Within HSE, a (110) slab of TiMnIrZn (roughly 8 Å in thickness, outermost Ti sites occupied by Ta) is found to have a magnetic moment of 0.9 Bohr magnetons per atom.